* SiO₂ glass, reaction Si-O + H2O → Si-OH + H-O of one molecule with one Si-O bond, at the top of the reaction barrier for one typical 1.62 Å bond, first shell of attacked Si: 4 O, of departing O: 2 Si, starting angle at O 128°: r2SCAN+rVV10 (remark: a learned potential made the glass) imaginary-mode wavenumber with the rest of the host held rigid 741 cm^-1, separation between the Si under attack and the departing O 1.91 angstrom, distance between the attacked Si and the O of the molecule 1.79 angstrom, r(O_mol···H_transferred) 1.21 angstrom, interatomic distance between the departing O and the migrating H 1.19 angstrom
* amorphous In-Zn-O with In:Zn = 1:3, Zn atom (bonded to 4 O at 1.92 to 2.04 Å), no defects, quench #2: r2SCAN with semicore states (remark: such values missed their lab check; a learned potential made the glass) ⁶⁷Zn C_Q -20.0 MHz
* W (110), bare, methoxo(methyl)bis(methylcyclopentadienyl)hafnium adsorbed on a full inhibitor layer of 3-hexyne (bound by hexyne → C6H9* + ½ H2; 3.4 per nm²), 1.48 nm² surface unit cell: transition-state theory on rev-vdW-DF2//r2SCAN+rVV10 (remark: not checked against measurements; with estimated vibrations) log10 of the molecular desorption rate constant in s⁻¹ at 150 °C 12.6
* heavily doped InGaZnO₄ (R3m) in which 1.4×10²¹ titanium atoms per cm³ replace 11.1% of the zinc atoms, Ga and Zn on separate crystal planes, periodically arranged neutral dopants, cell fixed to the undoped r2SCAN one, spin-orbit interaction omitted: LAK on r2SCAN geometries (remark: not checked against measurements) mean energy of the lowest majority-spin Ti d level in the conduction band (above the valence band edge) 3.42 eV, bottom of the lowest majority-spin Ti d level in the conduction band (above the valence band edge) 3.40 eV, top of the lowest majority-spin Ti d level in the conduction band (above the valence band edge) 3.43 eV, occupancy f of the lowest Ti-d level in the CB (majority spin) 88 %, share on Ti of the lowest majority-spin Ti d level in the conduction band 85 %
* reaction Ir(acac)(CO)2* + O* → Ir(acac)(CO)* + CO2* on Ir(111), acac: acetylacetonate: harmonic transition-state theory on r2SCAN+rVV10//rev-vdW-DF2 (remark: the same calculation in rev-vdW-DF2 missed its lab check on barriers; the saddle is only one stage's, and another may be higher; DFT didn't follow the whole path) log10 k_fwd (s⁻¹ per site, unit coverages) at 200 °C -4.7, log10 k_fwd (s⁻¹ per site, unit coverages) at 300 °C -1.8, log10 k_fwd (s⁻¹ per site, unit coverages) at 400 °C 0.2, log10 of the reverse rate constant in s⁻¹ at 300 °C, per site at unit coverages 3.9
* WSi₂ (tungsten disilicide) in I4/mmm, randomly distributed P_Si substitutional defects, 18% of Si sites, equivalent to 12.2 per 100 total lattice sites, no thermal vibrations, isotropic average: PBEsol + Kubo-Greenwood (remark: not checked against measurements; the extrapolation to zero broadening is over 20% unsure; the host has few or slow carriers, so it may be off severalfold) ρ_res 26.6 μΩ-cm, residual electrical resistivity normalized by defect concentration 2.2 μΩ cm per % of sites
* α-aluminum oxide, vacancy–magnesium complex (Va_Al–Mg_Al), charge -1, spin 1/2, about C1 symmetry, nucleus: Al with 6 O at 1.82 to 1.99 Å, 1.92 Å from the atom with the most spin: r2SCAN on HSE06 geometries (remark: the ground state is unsure; the isotropic part lacks core polarization) isotropic component of the aluminum-27 hyperfine interaction -20.6 MHz, ²⁷Al dipolar hyperfine coupling b (A_∥ = a_iso + 2b) 0.90 MHz
* In₂O₃ in the amorphous phase, O atom (neighbours In at 2.12 Å (which has 6 O), In at 2.19 Å (6 O), In at 2.22 Å (6 O), In at 2.30 Å (6 O); 2.67 Å from the defect) at interstitial H (charge -1; as H on metal; nearest metals In at 1.8 Å, In at 2.0 Å, In at 2.2 Å, In at 3.0 Å and In at 3.4 Å): HSE06 on r2SCAN geometries (remark: such values missed their lab check; a learned potential made the glass; usually not the lowest form at this charge; includes a lasting rearrangement of the glass) oxygen-17 quadrupolar coupling C_Q 2.76 MHz, EFG tensor asymmetry 0.59
* the reaction CHCHCH2O* → CCHCH2O* + H* on Co(0001): harmonic transition-state theory on optB88-vdW//rev-vdW-DF2 (remark: the same calculation in rev-vdW-DF2 missed its lab check on barriers) log10(k_1/s⁻¹), forward step, T = 200 °C 10.9, log10(k_1/s⁻¹), forward step, T = 300 °C 11.4, log10(k_1/s⁻¹), forward step, T = 400 °C 11.7, log10 of the reverse rate constant in s⁻¹ at 300 °C, per site at unit coverages 8.4
* Si₄O₅N₂ glass, reaction Si-O + HF → Si-F + H-O of one molecule with one Si-O bond, encounter complex before reaction at one bond chosen for a low-lying saddle point, originally 1.64 Å long, with target Si attached to 3 O and 1 N and departing O to 2 Si at 125° relative to the bond: r2SCAN+rVV10 (remark: a learned potential made the glass) separation between the Si under attack and the departing O 1.68 angstrom, distance between the attacked Si and the F of the molecule 2.10 angstrom, r(F_mol···H_transferred) 1.01 angstrom, interatomic distance between the departing O and the migrating H 2.26 angstrom
* amorphous Ga-Zn-O with Ga:Zn = 2:1, O atom (bonded to 2 Ga and 1 Zn; 2.78 Å from the defect) at interstitial H (charge -1; as H on metal; nearest metals Zn at 1.7 Å, Zn at 1.8 Å, Zn at 1.9 Å, Ga at 3.1 Å and Ga at 3.5 Å): LAK on r2SCAN geometries (remark: such values missed their lab check; a learned potential made the glass; usually not the lowest form at this charge; includes a lasting rearrangement of the glass) oxygen-17 quadrupolar coupling C_Q 5.43 MHz
* SiO2 on Si0.75Ge0.25(110) strained to Si, Si atom (bonded to 4 Si at 2.34 to 2.35 Å; 2.6 Å from the defect's centre; 6.5 Å into the Si0.75Ge0.25 from the interface) at interstitial H (charge -1; 8.5 Å into the Si0.75Ge0.25 from the interface) in a stack: PBEsol ΔSCF on HSE06 geometries (remark: atoms' shifts narrowly missed their lab check; one small model of the interface; the frozen core made Si's shifts 12% too large in test molecules) Si 2p XPS peak shift towards higher binding energy from the mean peak position inside defect-free Si₀.₇₅Ge₀.₂₅ -0.49 eV, ΔE_init(Si 2p) relative to the mean binding energy inside defect-free Si₀.₇₅Ge₀.₂₅ -0.50 eV, final-state contribution to the Si 2p binding-energy shift relative to the mean line inside defect-free Si₀.₇₅Ge₀.₂₅ 0.01 eV
* CCC adsorbed on the Ni (111) facet: rev-vdW-DF2 d(C_ads–Ni_surf), shortest 1.83 angstrom, intramolecular C–C bond length of the adsorbed species 1.35 angstrom
* Au (gold) in Fm3̄m, zinc replacing gold at the intrinsic stacking fault on the (111) plane, vs. its position in the bulk host: PBEsol on rescaled r2SCAN geometries (VASP) (remark: not checked against measurements) site energy ΔE in a hexagonal (ABA) stacking environment, 1.2 Å from the central plane of the planar defect -0.027 eV, site energy ΔE in a cubic (ABC) stacking environment, 3.6 Å from the central plane of the planar defect -0.016 eV
* reaction GeF(NH₂)(g) → GeF(g) + NH₂(g): PBE0-D3(BJ)//ωB97X-D3(BJ) (remark: not checked against measurements) dissociation energy at 0 K 3.79 eV
* Se vacancy filled by O₂ in a freestanding 2H-MoSe₂ monolayer: HSE06 (remark: not checked against measurements) zero-charge defect formation energy, reservoirs O₂ gas and elemental solid Se -0.50 eV